{"compound": "AlGaV2O8", "space_group": "C2/m", "method": "HSE12", "remark": "doubtful: it includes the strain energy of another functional's geometry", "ΔH_mix relative to GaVO4 (Cmcm) and AlVO4 (Cmcm) [meV/atom]": -0.505}